At the r2SCAN+rVV10 level, Ga5P3Te3 in Pmm2 shows a phonon contribution to the Helmholtz free energy (T = 50 K) of 35 meV/atom, a phonon contribution to the Helmholtz free energy (T = 100 K) of 31 meV/atom, a phonon contribution to the Helmholtz free energy (T = 200 K) of 11 meV/atom, a phonon contribution to the Helmholtz free energy (T = 298 K) of -18 meV/atom, a phonon contribution to the Helmholtz free energy (T = 600 K) of -150 meV/atom and a phonon contribution to the Helmholtz free energy (T = 1000 K) of -384 meV/atom.
According to r²SCAN, KIO3 in R3c has a phonon contribution to the Helmholtz free energy (T = 50 K) of 52 meV/atom, a phonon contribution to the Helmholtz free energy (T = 100 K) of 47 meV/atom, a phonon contribution to the Helmholtz free energy (T = 200 K) of 29 meV/atom, a phonon contribution to the Helmholtz free energy (T = 298 K) of 2 meV/atom, a phonon contribution to the Helmholtz free energy (T = 600 K) of -120 meV/atom and a phonon contribution to the Helmholtz free energy (T = 1000 K) of -337 meV/atom.
According to r2SCAN+rVV10, demicheleite-(Cl) (BiSCl) in Pnma has a phonon contribution to the Helmholtz free energy (T = 50 K) of 27 meV/atom, a phonon contribution to the Helmholtz free energy (T = 100 K) of 21 meV/atom, a phonon contribution to the Helmholtz free energy (T = 200 K) of -3 meV/atom, a phonon contribution to the Helmholtz free energy (T = 298 K) of -38 meV/atom, a phonon contribution to the Helmholtz free energy (T = 600 K) of -188 meV/atom and a phonon contribution to the Helmholtz free energy (T = 1000 K) of -446 meV/atom.
At the r2SCAN+rVV10 level, Ba4O3 in P-43m, #215 shows a phonon contribution to the Helmholtz free energy (T = 50 K) of 29 meV/atom, a phonon contribution to the Helmholtz free energy (T = 100 K) of 23 meV/atom, a phonon contribution to the Helmholtz free energy (T = 200 K) of -1 meV/atom, a phonon contribution to the Helmholtz free energy (T = 298 K) of -35 meV/atom, a phonon contribution to the Helmholtz free energy (T = 600 K) of -183 meV/atom and a phonon contribution to the Helmholtz free energy (T = 1000 K) of -439 meV/atom.
According to r2SCAN+rVV10, Ba2Pt in R-3m, #166 has a phonon contribution to the Helmholtz free energy (T = 50 K) of 10 meV/atom, a phonon contribution to the Helmholtz free energy (T = 100 K) of -1 meV/atom, a phonon contribution to the Helmholtz free energy (T = 200 K) of -39 meV/atom, a phonon contribution to the Helmholtz free energy (T = 298 K) of -90 meV/atom, a phonon contribution to the Helmholtz free energy (T = 600 K) of -290 meV/atom and a phonon contribution to the Helmholtz free energy (T = 1000 K) of -616 meV/atom.
According to r²SCAN, Sc2Ni in Fd-3m has a phonon contribution to the Helmholtz free energy (T = 50 K) of 30 meV/atom, a phonon contribution to the Helmholtz free energy (T = 100 K) of 26 meV/atom, a phonon contribution to the Helmholtz free energy (T = 200 K) of 7 meV/atom, a phonon contribution to the Helmholtz free energy (T = 298 K) of -24 meV/atom, a phonon contribution to the Helmholtz free energy (T = 600 K) of -159 meV/atom and a phonon contribution to the Helmholtz free energy (T = 1000 K) of -399 meV/atom.
According to r2SCAN+rVV10, C7H7NO6Zn in C2/c has a phonon contribution to the Helmholtz free energy (T = 50 K) of 186 meV/atom, a phonon contribution to the Helmholtz free energy (T = 100 K) of 185 meV/atom, a phonon contribution to the Helmholtz free energy (T = 200 K) of 179 meV/atom, a phonon contribution to the Helmholtz free energy (T = 298 K) of 169 meV/atom, a phonon contribution to the Helmholtz free energy (T = 600 K) of 116 meV/atom and a phonon contribution to the Helmholtz free energy (T = 1000 K) of 7 meV/atom.
According to r2SCAN+U, CaNiPt3O8 in R-3m, #166 has a phonon contribution to the Helmholtz free energy (T = 50 K) of 71 meV/atom, a phonon contribution to the Helmholtz free energy (T = 100 K) of 70 meV/atom, a phonon contribution to the Helmholtz free energy (T = 200 K) of 62 meV/atom, a phonon contribution to the Helmholtz free energy (T = 298 K) of 47 meV/atom, a phonon contribution to the Helmholtz free energy (T = 600 K) of -34 meV/atom and a phonon contribution to the Helmholtz free energy (T = 1000 K) of -195 meV/atom.
At the r²SCAN level, YScO3 in Pnma shows a phonon contribution to the Helmholtz free energy (T = 50 K) of 63 meV/atom, a phonon contribution to the Helmholtz free energy (T = 100 K) of 62 meV/atom, a phonon contribution to the Helmholtz free energy (T = 200 K) of 53 meV/atom, a phonon contribution to the Helmholtz free energy (T = 298 K) of 37 meV/atom, a phonon contribution to the Helmholtz free energy (T = 600 K) of -48 meV/atom and a phonon contribution to the Helmholtz free energy (T = 1000 K) of -218 meV/atom.
At the r2SCAN+rVV10 level, C4H14F5N2Sc in Ibam, #72 shows a phonon contribution to the Helmholtz free energy (T = 50 K) of 219 meV/atom, a phonon contribution to the Helmholtz free energy (T = 100 K) of 218 meV/atom, a phonon contribution to the Helmholtz free energy (T = 200 K) of 211 meV/atom, a phonon contribution to the Helmholtz free energy (T = 298 K) of 201 meV/atom, a phonon contribution to the Helmholtz free energy (T = 600 K) of 150 meV/atom and a phonon contribution to the Helmholtz free energy (T = 1000 K) of 46 meV/atom.
According to r²SCAN, MgHg2 in I4/mmm, #139 has a phonon contribution to the Helmholtz free energy (T = 50 K) of 14 meV/atom, a phonon contribution to the Helmholtz free energy (T = 100 K) of 4 meV/atom, a phonon contribution to the Helmholtz free energy (T = 200 K) of -32 meV/atom, a phonon contribution to the Helmholtz free energy (T = 298 K) of -80 meV/atom, a phonon contribution to the Helmholtz free energy (T = 600 K) of -270 meV/atom and a phonon contribution to the Helmholtz free energy (T = 1000 K) of -583 meV/atom.
According to r2SCAN+rVV10, AgC2N3 in P3_121, #152 has a phonon contribution to the Helmholtz free energy (T = 50 K) of 109 meV/atom, a phonon contribution to the Helmholtz free energy (T = 100 K) of 105 meV/atom, a phonon contribution to the Helmholtz free energy (T = 200 K) of 90 meV/atom, a phonon contribution to the Helmholtz free energy (T = 298 K) of 68 meV/atom, a phonon contribution to the Helmholtz free energy (T = 600 K) of -31 meV/atom and a phonon contribution to the Helmholtz free energy (T = 1000 K) of -211 meV/atom.
At the r²SCAN level, olivine-type CaYGaO4 shows a phonon contribution to the Helmholtz free energy (T = 50 K) of 63 meV/atom, a phonon contribution to the Helmholtz free energy (T = 100 K) of 61 meV/atom, a phonon contribution to the Helmholtz free energy (T = 200 K) of 53 meV/atom, a phonon contribution to the Helmholtz free energy (T = 298 K) of 36 meV/atom, a phonon contribution to the Helmholtz free energy (T = 600 K) of -51 meV/atom and a phonon contribution to the Helmholtz free energy (T = 1000 K) of -223 meV/atom.
According to r²SCAN, ZnTiN2 in Pna21 has a phonon contribution to the Helmholtz free energy (T = 50 K) of 72 meV/atom, a phonon contribution to the Helmholtz free energy (T = 100 K) of 71 meV/atom, a phonon contribution to the Helmholtz free energy (T = 200 K) of 63 meV/atom, a phonon contribution to the Helmholtz free energy (T = 298 K) of 48 meV/atom, a phonon contribution to the Helmholtz free energy (T = 600 K) of -33 meV/atom and a phonon contribution to the Helmholtz free energy (T = 1000 K) of -195 meV/atom.
According to r²SCAN, AgScCr2O8·2H2O in P-1 has a phonon contribution to the Helmholtz free energy (T = 50 K) of 122 meV/atom, a phonon contribution to the Helmholtz free energy (T = 100 K) of 120 meV/atom, a phonon contribution to the Helmholtz free energy (T = 200 K) of 110 meV/atom, a phonon contribution to the Helmholtz free energy (T = 298 K) of 93 meV/atom, a phonon contribution to the Helmholtz free energy (T = 600 K) of 10 meV/atom and a phonon contribution to the Helmholtz free energy (T = 1000 K) of -148 meV/atom.
At the r2SCAN+rVV10 level, Al2BiAs in I-42d, #122 shows a phonon contribution to the Helmholtz free energy (T = 50 K) of 37 meV/atom, a phonon contribution to the Helmholtz free energy (T = 100 K) of 33 meV/atom, a phonon contribution to the Helmholtz free energy (T = 200 K) of 14 meV/atom, a phonon contribution to the Helmholtz free energy (T = 298 K) of -15 meV/atom, a phonon contribution to the Helmholtz free energy (T = 600 K) of -144 meV/atom and a phonon contribution to the Helmholtz free energy (T = 1000 K) of -374 meV/atom.
According to r2SCAN+rVV10, Bi2Se2S in R-3m, #166 has a phonon contribution to the Helmholtz free energy (T = 50 K) of 20 meV/atom, a phonon contribution to the Helmholtz free energy (T = 100 K) of 13 meV/atom, a phonon contribution to the Helmholtz free energy (T = 200 K) of -15 meV/atom, a phonon contribution to the Helmholtz free energy (T = 298 K) of -55 meV/atom, a phonon contribution to the Helmholtz free energy (T = 600 K) of -221 meV/atom and a phonon contribution to the Helmholtz free energy (T = 1000 K) of -501 meV/atom.
At the r²SCAN level, Li4GeS4 in Pnma, #62 shows a phonon contribution to the Helmholtz free energy (T = 50 K) of 47 meV/atom, a phonon contribution to the Helmholtz free energy (T = 100 K) of 45 meV/atom, a phonon contribution to the Helmholtz free energy (T = 200 K) of 32 meV/atom, a phonon contribution to the Helmholtz free energy (T = 298 K) of 11 meV/atom, a phonon contribution to the Helmholtz free energy (T = 600 K) of -96 meV/atom and a phonon contribution to the Helmholtz free energy (T = 1000 K) of -295 meV/atom.
At the r2SCAN+U+rVV10 level, CrOCl in Pmmn shows a phonon contribution to the Helmholtz free energy (T = 50 K) of 62 meV/atom, a phonon contribution to the Helmholtz free energy (T = 100 K) of 61 meV/atom, a phonon contribution to the Helmholtz free energy (T = 200 K) of 52 meV/atom, a phonon contribution to the Helmholtz free energy (T = 298 K) of 35 meV/atom, a phonon contribution to the Helmholtz free energy (T = 600 K) of -53 meV/atom and a phonon contribution to the Helmholtz free energy (T = 1000 K) of -226 meV/atom.
At the r2SCAN+U level, Co3Se4O10Cl2 in C2/m, #12 shows a phonon contribution to the Helmholtz free energy (T = 50 K) of 59 meV/atom, a phonon contribution to the Helmholtz free energy (T = 100 K) of 57 meV/atom, a phonon contribution to the Helmholtz free energy (T = 200 K) of 44 meV/atom, a phonon contribution to the Helmholtz free energy (T = 298 K) of 23 meV/atom, a phonon contribution to the Helmholtz free energy (T = 600 K) of -80 meV/atom and a phonon contribution to the Helmholtz free energy (T = 1000 K) of -271 meV/atom.
At the r2SCAN+rVV10 level, BaAg2SiTe2Se2 in C2, #5 shows a phonon contribution to the Helmholtz free energy (T = 50 K) of 22 meV/atom, a phonon contribution to the Helmholtz free energy (T = 100 K) of 13 meV/atom, a phonon contribution to the Helmholtz free energy (T = 200 K) of -18 meV/atom, a phonon contribution to the Helmholtz free energy (T = 298 K) of -59 meV/atom, a phonon contribution to the Helmholtz free energy (T = 600 K) of -231 meV/atom and a phonon contribution to the Helmholtz free energy (T = 1000 K) of -519 meV/atom.
According to r²SCAN, Sr2YSbO6 in P21/c has a phonon contribution to the Helmholtz free energy (T = 50 K) of 58 meV/atom, a phonon contribution to the Helmholtz free energy (T = 100 K) of 56 meV/atom, a phonon contribution to the Helmholtz free energy (T = 200 K) of 45 meV/atom, a phonon contribution to the Helmholtz free energy (T = 298 K) of 25 meV/atom, a phonon contribution to the Helmholtz free energy (T = 600 K) of -71 meV/atom and a phonon contribution to the Helmholtz free energy (T = 1000 K) of -256 meV/atom.
According to r²SCAN, MgZr4O9 in C2/m has a phonon contribution to the Helmholtz free energy (T = 50 K) of 70 meV/atom, a phonon contribution to the Helmholtz free energy (T = 100 K) of 69 meV/atom, a phonon contribution to the Helmholtz free energy (T = 200 K) of 63 meV/atom, a phonon contribution to the Helmholtz free energy (T = 298 K) of 49 meV/atom, a phonon contribution to the Helmholtz free energy (T = 600 K) of -29 meV/atom and a phonon contribution to the Helmholtz free energy (T = 1000 K) of -187 meV/atom.
According to r²SCAN, Sr(BH4)2 in Pbcn, #60 has a phonon contribution to the Helmholtz free energy (T = 50 K) of 197 meV/atom, a phonon contribution to the Helmholtz free energy (T = 100 K) of 196 meV/atom, a phonon contribution to the Helmholtz free energy (T = 200 K) of 189 meV/atom, a phonon contribution to the Helmholtz free energy (T = 298 K) of 178 meV/atom, a phonon contribution to the Helmholtz free energy (T = 600 K) of 125 meV/atom and a phonon contribution to the Helmholtz free energy (T = 1000 K) of 16 meV/atom.